Computed values

amorphous In-Ga oxide (In:Ga = 1:1), O atom (neighbours Ga at 1.90 Å (which has 3 O), In at 2.16 Å (6 O), In at 2.20 Å (5 O); 4.43 Å from the defect) at an O vacancy holding one H (charge 0; as H on metal; the missing O was bonded to 1 In and 2 Ga; nearest metals Ga at 1.8 Å, In at 2.1 Å, Ga at 2.8 Å, In at 3.5 Å and Ga at 3.7 Å) by HSE06 on r²SCAN geometries (remark: not checked against measurements; a learned potential made the glass; it may ionize in a larger cell; this form is never the stable one in HSE06) -> isotropic component of the ¹⁷O hyperfine tensor -67.0 MHz, smallest-magnitude principal value of the ¹⁷O hyperfine tensor -54.7 MHz, oxygen-17 principal hyperfine parameter A of intermediate magnitude -55.4 MHz, ¹⁷O hyperfine principal value (largest in magnitude) -91.0 MHz
SiH3CH3(ads) → SiH2CH3(ads) + H(ads) on TaSi2(10-12) (Si termination, Si precoverage 11.8 nm⁻²), 1.53 nm² surface supercell by harmonic transition-state theory on RPBE//rev-vdW-DF2 (remark: the reactant is unbound in this method, so this means little) -> lg(k_fwd/s⁻¹) at 200 °C 7.0, lg(k_fwd/s⁻¹) at 300 °C 7.9, lg(k_fwd/s⁻¹) at 400 °C 8.5